Calculated properties

* CaPb4S5 in Immm: PET-OMAD-S (machine-learned potential) E_f -0.88 eV/atom